Simulation summary

[r²SCAN] cubic Ir (110) surface (Fm-3m), 16.3 Å slab, relaxed in the 1×1 cell, cut between atomic planes 1.36 Å apart, for the outermost Ir atom (remark: r2SCAN probably overstates the clean faces' magnetism): z − z_bulk (z along the outward surface normal) = -0.14 Å, in-plane shift Δr∥ from the bulk lattice site = 0.00 Å, q_Bader = -0.05 e, nearest-neighbor Ir-Ir distance = 2.603 Å
[r²SCAN ΔSCF on HSE06 geometries] a-Al2O3 on bixbyite-type In2O3(001), O atom (bonded to 1 H at 0.98 Å and 3 In at 2.27 to 2.30 Å; bonded to the added H; 2.8 Å into the bixbyite In2O3 from the interface) at Hf on In's site with added H (charge +2; 3.6 Å into the bixbyite In2O3 from the interface) in a stack (remark: atoms' shifts narrowly missed their lab check; one small model of the interface): core-level O 1s binding-energy shift (relative to the mean line inside the bixbyite In2O3 without the defect) = 2.56 eV
[binary-encounter-Bethe (BEB) theory on G0W0 levels//ωB97X-D3(BJ)] gaseous Ge(vinyl)3, name: trivinylgermanium (remark: not checked against measurements): electron ionization (EI) cross-section peak energy = 66 eV
[r²SCAN+rVV10] vitreous Hf2Si2O5N2, one triplet O2 molecule, at one cell's lowest site, centred 2.35 Å from the nearest atom of the undisturbed glass, closest contact O to Hf 2.07 Å (remark: not checked against measurements; a learned potential made the glass; the search can miss sites where the gas takes an electron or reacts; the gas is partly an ion, which semilocal DFT favours; some of the gas's spin passes to the glass): insertion energy (from the gas phase, negative when bound) = 0.00 eV, ZPE correction to the solution energy = 0.06 eV
[r²SCAN] an O vacancy with added H near the interface of amorphous SiO2 on amorphous InGaZnO4, 1.5 Å into the amorphous SiO2 from interface 2 (remark: one site in one model; includes a wider rearrangement of the stack; an unsure charge correction; the passivant doesn't stay bonded at the defect; not checked against measurements): binding energy (positive if bound) relative to interstitial H 4.1 Å into the amorphous SiO2, Fermi level at the VBM of amorphous InGaZnO4 = 0.97 eV, Eb(H) referenced to H interstitial 4.1 Å inside a-SiO2, bound > 0, EF = EC of a-InGaZnO4 = 0.97 eV
[PBEsol] cubic ZnTe (F-43m), in tension along [111], other stresses relaxed (remark: not checked against measurements): engineering strain corresponding to the ideal tensile strength = 15 %
[HSE06] theta-Al2O3, complex of a Mg atom occupying an Al lattice site and a Mg atom occupying an Al lattice site, charge 0, spin 1, on the Al site with 6 O at a mean 1.93 Å and the Al site with 6 O at a mean 1.93 Å, about Ci symmetry, nucleus: O with 2 Al at 1.82 to 1.96 Å and 1 Mg at 2.13 Å, with the most spin, mean of 2 alike: ¹⁷O A-tensor eigenvalue of smallest magnitude = 35.3 MHz, intermediate-magnitude principal value of the ¹⁷O hyperfine tensor = 35.5 MHz, largest-magnitude principal value of the ¹⁷O hyperfine tensor = -147 MHz, A_iso^core(¹⁷O) = 51.0 MHz
[r²SCAN with HSE06 band edges] cubic GaAl3P4 (P-43m), Br atom occupying a P lattice site, an ordered alloy, in the growth that favours it most, with chemical potentials relative to the elements of -1.52 eV for Br and -1.05 eV for P (remark: not checked against measurements): defect formation energy at the valence band maximum (q = +2) = -0.56 eV, defect formation energy at the valence band maximum (q = 0) = 3.06 eV
[BEEF-vdW on rev-vdW-DF2 geometries] clean Al(111), ordered monolayer of the alcohol C12H26O (R-OH → RO* + ½ H2, R = dodecyl), 3.63 molecules per nm², 1 per cell (remark: not checked against measurements): bare-surface work function Φ0 = 4.29 eV
[HSE06 on r²SCAN geometries] non-crystalline In-Ga oxide of metal composition In:Ga = 2:1, O atom (bonded to 2 In and 1 Ga; 3.15 Å from the defect) at interstitial H (charge -1; as H on metal; nearest metals In at 1.8 Å, In at 2.0 Å, In at 2.1 Å, Ga at 3.2 Å and In at 3.5 Å) (remark: such values missed their lab check; a learned potential made the glass; usually not the lowest form at this charge): ¹⁷O C_Q = 4.77 MHz
[HSE06 on r²SCAN geometries] amorphous multicomponent oxide with In, Ga and Zn cations in a mole ratio of 3:1:1, H atom (of a hydroxyl; nearest O at 0.975 and 1.97 Å; its O has Ga at 1.88 Å (which has 4 O), Ga at 2.02 Å (5 O)) at interstitial H (charge -1; as a hydroxyl; nearest metals Ga at 2.4 Å, Ga at 2.4 Å, In at 3.0 Å, In at 3.0 Å and Zn at 3.3 Å) (remark: such values missed their lab check, which had only other elements; a learned potential made the glass; metals trap two of the electrons, and in HSE06 such forms are almost never as stable as charge +1; includes a lasting rearrangement of the glass): ²H quadrupole coupling constant C_Q = 0.262 MHz, asymmetry parameter of the nuclear quadrupole interaction = 0.10
[r²SCAN+rVV10] amorphous Na2Si2O5, one He atom, at one cell's bottleneck, in a ring of 2 Na, 5 Si and 7 O atoms, centred 1.22 Å from the nearest atom of the undisturbed glass, closest contact He to O 2.36 Å (remark: a learned potential made the glass; bonds of the glass change): hop distance over the barrier = 3.4 Å, largest net atomic displacement in the glass network on barrier crossing = 0.1 Å, single-hop migration barrier from the shallower site (coarser settings) = 0.07 eV, single-hop migration barrier from the deeper site (coarser settings) = 0.18 eV
[r²SCAN on r²SCAN+rVV10 geometries] bare Ru(0001), surface Ru atom (bonded to 9 Ru, and to O of the adsorbate; level with the adsorbate-free surface's top heavy atom) beside intact adsorbed tBuOH, coverage 0.99 per nm²: Bader atomic charge q(Ru) in the electronic ground state = 0.12 e, final-state Bader charge of Ru, including the core-hole charge = -0.17 e
[r²SCAN] TiSi (Pnma), added Al atom, having taken the site of one Si, which it pushed off: partial charge on aluminum from Bader analysis = 1.04 e, Al magnetic moment = 0 Bohr magnetons, relaxation volume = 21.2 Å³, nearest Al–Si separation = 2.35 Å, nearest Al–Ti separation = 2.62 Å
[ωB97X-D3(BJ)] gas-phase ligand exchange between WBr5 and Al(CH3)2Cl to form WBr4Cl and Al(CH3)2Br: length of the reacting W–Br bond in the first reactant = 2.39 Å, Mayer bond order in reactant 1 of the W–Br bond involved in the reaction = 1.20, Hirshfeld stockholder charge of the first reactant's tungsten atom = 0.39 e, reacting Al-Cl bond distance in reactant 2 = 2.11 Å, Mayer's bond order for the reacting aluminum-chlorine bond in the second-listed reactant = 1.14, q(Al) (Hirshfeld, second reactant) = 0.58 e
[LDA] antiparallel MgI2 bilayer at the midpoint of the sliding path from AbC AcB to AbC BaC, sites lettered from the bottom, anions in capitals (remark: not checked against measurements): stacking energy with respect to AbC AcB = 14.48 meV per unit cell, perpendicular distance between facing atomic planes of neighbouring layers = 3.525 Å